Calculated properties

1. Nb4AlB (P4/mcc), neutral B-on-Al antisite, 24-atom cell: DFT-LDA D(E) averaged from about 0.4 eV below to about 0.4 eV above E_F 0.596 states/eV per atom
2. (10-10) WTaN surface (P31m), 18.0 Å slab: r2SCAN meta-GGA surface energy σ 2.65 J/m2
3. Li4ZrTiO6 (C2): SevenNet-l3i5 (machine-learned potential) bulk modulus B_0 109 GPa
4. (010) Ir3B2 surface (Fdd2), 12.0 Å slab: DFT (PBEsol) surface energy σ 2.99 J/m2
5. (110) RhRuTi2 surface (Fm-3m), 6.5 Å slab: CHGNet 0.3.0 (machine-learned potential) surface energy σ 0.94 J/m2
6. Pd2Au5Ag2 (C2/m): EAM (force field) (remark: without LO-TO splitting) highest Γ-point phonon frequency 160 cm^-1
7. rubidium calcium hydride (Pm-3m), Sr_Ca center, 1 out of 8: BLYP substitutional energy 0.34 eV
8. TiV2, (10-10) film, about 13 Å thick, with Nb for the outermost V: optB88-vdW workfunction 3.60 eV
9. V3SeS3 (Cm): MS-PBEl D(E) averaged from about 0.4 eV below to about 0.4 eV above E_F 0.435 states/eV per atom, spin polarization ratio near the Fermi energy 72.09 %, max. atomic spin moment m_s 2.251 μ_B
10. K5F4Cl (R-3m), Vac_K^{×} center (site 2 of 3), periodic cell with 40 atoms: DFT-LDA (remark: doubtful: the moment doesn't fit the electron count, so bands are partly filled on this k-mesh) theoretical largest gap near E_F 4.800 eV, theoretical ε(lowest unoccupied) − ε(highest occupied) 0.000 eV
11. W2NbTa (Fm-3m): r2SCAN meta-GGA volume 16.8 Å³/atom
12. (110) In2Ag3Au8 surface (Cmmm), 21.0 Å slab: TM workfunction 4.57 eV
13. CaPtAs (P-6m2), (11-20) surface, 6.3 Å film: r2SCAN meta-GGA surface energy σ 1.15 J/m2
14. Rh6CuAl5 (Cmmm): r2SCAN+D3(BJ)-ATM E_f -1.02 eV atom⁻¹
15. HfTi5Ga6 (Immm): SevenNet-0 (machine-learned potential) (remark: without LO-TO splitting) highest Γ-point phonon frequency 224 cm^-1
16. (110) Sc3BC3 surface (P4/mmm), 9.3 Å slab: r2SCAN+rVV10 surface energy σ 1.46 J/m2